Computed values

Task: estimate the r²SCAN result for the H interstitial (H_i) in B4 Hf1 Ta1 [Cmcm, no. 63].
Answer: E_bind (single H interstitial) -2.35 eV, relaxation volume of one H interstitial 2.8 Å^3 and change in total magnetization of the cell upon insertion of one H atom 0.00 Bohr magnetons

Task: estimate the r²SCAN result for Ge3 Li2 Pr2 [Cmcm, no. 63] (remark: 4f moments left out).
Answer: net magnetic moment μ 0.00 μB/atom

Q: What does r²SCAN give for RbTaF6 (rubidium hexafluorotantalate) [R-3, no. 148]?
A: The E_f is -3.52 eV atom⁻¹.

Q: What does r²SCAN give for the Cu4 Pt1 Yb1(211) surface [F-43m, no. 216]?
A: The surface energy γ is 1.54 J/m^2.

Q: What does r²SCAN give for N7 Y4 Zr4 [P2/m, no. 10]?
A: The rigidity modulus is 116 GPa and the Young modulus is 289 GPa.

Task: estimate the r²SCAN result for the (312) surface of VAs2 [I4/mcm].
Answer: work function Φ 4.63 eV

Q: What does r²SCAN give for Ca3 Mg1 S4 [R-3m, no. 166]?
A: The net magnetic moment μ is 0.00 μB/atom.

Q: What does r²SCAN give for the Hf2 Ir1 Mn1(101) surface [P4/mmm, no. 123] (spin-paired calculation)?
A: The surface energy γ is 2.53 J/m^2.

Q: What does r²SCAN give for Cu2 Pr4 Te3 [C2/m, no. 12]?
A: The E_f is -1.18 eV atom⁻¹.

Q: What does r²SCAN give for O17 Pb12 [P2/m, no. 10]?
A: The volume per atom is 17.7 Å³/atom.

Q: What does r²SCAN give for N16 Na1 Si8 Ti1 W3 [P-6m2, no. 187]?
A: The incompressibility is 106 GPa.

Q: What does r²SCAN give for Ga2AlSe3 [P-3c1]?
A: The incompressibility is 21 GPa.

Task: estimate the r2SCAN+rVV10 result for GeSb3Te6 [R-3m].
Answer: incompressibility 34 GPa

Q: What does r²SCAN give for the (001) surface of Cu11Au7Si2 [P1]?
A: The surface energy γ is 1.20 J/m^2.

Task: estimate the r2SCANh result for AgPbCu15Zn7Sn8S32 [P1].
Answer: E_f -0.57 eV atom⁻¹

Q: What does r²SCAN give for the (0001) surface of CdRhO3 [R-3] (slab: large)?
A: The O adsorption energy (r2SCAN) is 3.46 eV.